Simulation summary

Task: estimate the ωB97M-V//ωB97X-D3(BJ) result for the gas-phase dissociation MoCl4(PMe3)2 → MoCl3(PMe3)2 + Cl (remark: not checked against measurements).
Answer: bond dissociation energy at 0 K 3.14 eV

Task: estimate the PBE0-D3(BJ)//ωB97X-D3(BJ) result for the gas-phase dissociation Hf(NH2)(NMe2)2 → Hf(NH2)(NMe2) + NMe2 (remark: not checked against measurements).
Answer: bond dissociation energy at 0 K 3.81 eV

Task: estimate the r²SCAN-D4//ωB97X-D3(BJ) result for the gas-phase dissociation LuF3 → LuF2 + F (remark: not checked against measurements).
Answer: bond dissociation energy at 0 K 6.43 eV

Q: What does B2GP-PLYP-D3(BJ)//ωB97X-D3(BJ) give for the vapor-phase elimination of atomic F from OF2 to give OF (remark: not checked against measurements)?
A: The bond dissociation energy at 0 K is 1.47 eV.

Task: estimate the CCSD(T)//ωB97X-D3(BJ) result for bond scission in a free Sn(SiH3)4 molecule to form Sn(SiH3)3 and SiH3 (remark: not checked against measurements).
Answer: bond dissociation energy at 0 K 2.74 eV

Q: What does B2GP-PLYP-D3(BJ)//ωB97X-D3(BJ) give for the gas-phase dissociation n-C3F7OCH3 → CH3OCF2CFCF3 + F (parent molecule: heptafluoropropyl methyl ether) (remark: not checked against measurements)?
A: The bond dissociation energy at 0 K is 4.89 eV.

Task: estimate the PBE0-D3(BJ)//ωB97X-D3(BJ) result for the gas-phase dissociation Sb(NMe2) → Sb + NMe2 (remark: not checked against measurements; a ground state's spin is unsure).
Answer: bond dissociation energy at 0 K 1.86 eV

Q: What does CCSD(T)//ωB97X-D3(BJ) give for the gas-phase dissociation Si(CF3)Cl3 → Si(CF3)Cl2 + Cl (remark: not checked against measurements)?
A: The bond dissociation energy at 0 K is 4.75 eV.

Q: What does B2GP-PLYP-D3(BJ)//ωB97X-D3(BJ) give for the vapor-phase elimination of atomic Br from FeBr2 to give FeBr (remark: not checked against measurements; a ground state's spin is unsure)?
A: The bond dissociation energy at 0 K is 4.02 eV.

Task: estimate the r²SCAN-D4//ωB97X-D3(BJ) result for bond scission in a free Hf(SiCl3)Cl3 molecule to form HfCl3 and SiCl3 (remark: not checked against measurements).
Answer: bond dissociation energy at 0 K 2.59 eV

Q: What does r²SCAN-D4//ωB97X-D3(BJ) give for the gas-phase dissociation GaMe(NH2)2 → Ga(NH2)2 + CH3 (remark: not checked against measurements)?
A: The bond dissociation energy at 0 K is 3.08 eV.

Task: estimate the CCSD(T)//ωB97X-D3(BJ) result for the gas-phase dissociation HfH3(SH) → HfH2(SH) + H (remark: not checked against measurements).
Answer: bond dissociation energy at 0 K 3.35 eV